Simulation summary

compound, case, method, remark, result
Si–O bond cleavage in Si(OSiH3)F2-OSiH3 (a cluster model of SiO2) by HF in aqueous solution, "microsolvated by 3 extra waters, 1 mol/L etchant, associative route", LC-ωPBE-D3(BJ)/SMD//B3LYP-D4, this method missed its lab check, maximum Gibbs energy rise from the reactants or any minimum to a later transition state at 25 °C 49.0 kJ mol⁻¹; lg(k/s⁻¹) per bond from Eyring theory at 25 °C and c(etchant) = 1 mol/L 4.2
the gas-phase reaction RhF6 → RhF4 + F2, -, ωB97M-V//PBE0-D3(BJ), not checked against measurements, reaction enthalpy ΔrH at T = 298 K 147.5 kJ mol⁻¹
Si2N2O in non-crystalline form, "reaction Si-O + H2 → Si-H + H-O of one molecule with one Si-O bond, at the saddle point for cleaving one typical 1.65 Å bond of a 115° Si–O–Si bridge, attacked Si center with 1 O and 3 N ligands, leaving O linked to 2 Si", r2SCAN+rVV10, a learned potential made the glass, imaginary frequency (rest of the glass fixed) 733 1/cm; interatomic distance from the attacked Si center to the leaving-group O 1.93 Å; r(Si_attacked–H_mol) for the molecule's attacking atom 1.57 Å; r(attacking H···transferred H) 1.19 Å; internuclear distance r from the migrating H to the leaving-group O 1.07 Å
a-SiO2 at a surface coverage of 4.1 OH/nm², "reaction O-H* + SiH3(NiPr2) → O-SiH2(NiPr2)* + H2 (first ligand exchange), lateral cell size 1.45 nm²", transition-state theory on r2SCAN+rVV10, this method missed its lab check on barriers; one patch of a glass that a learned potential made, common logarithm of the rate coefficient in s⁻¹ for reaction from the adsorbed state at T = 100 °C -5.9; common logarithm of the rate coefficient in s⁻¹ for reaction from the adsorbed state at T = 200 °C -1.9; common logarithm of the rate coefficient in s⁻¹ for reaction from the adsorbed state at T = 300 °C 0.7; common logarithm of the rate coefficient in s⁻¹ for reaction from the adsorbed state at T = 400 °C 2.5